According to r²SCAN, Mg incorporated on the B sublattice paired with a N-on-B antisite defect (Mg$_\text{B}$–N$_\text{B}$) in h-BN [P6$_{3}$/mmc] (at the measured lattice, charge -1) (remark: such values missed their lab check, which had only other elements) has an initial-state B 1s binding-energy shift from the perfect crystal (one atom 2.2 Å from the defect's centre, the lower in value of 2 sorts there) of -1.56 eV, an initial-state B 1s binding-energy shift from the perfect crystal (one atom 2.2 Å from the defect's centre, the higher in value of 2 sorts there) of -1.43 eV, an initial-state B 1s binding-energy shift from the perfect crystal (mean over 2 atoms 3.1 Å from the defect's centre) of -1.64 eV, an initial-state B 1s binding-energy shift from the perfect crystal (one atom 3.4 Å from the defect's centre) of -1.61 eV, an initial-state B 1s binding-energy shift from the perfect crystal (one atom 3.5 Å from the defect's centre) of -0.75 eV and an initial-state B 1s binding-energy shift from the perfect crystal (one atom 3.6 Å from the defect's centre) of -0.78 eV.